Simulation summary

crystal & space group & theory & calculated bandgap [eV] \\
\hline
Ag3VCl7 & Cm & HSE06 & 1.37 \\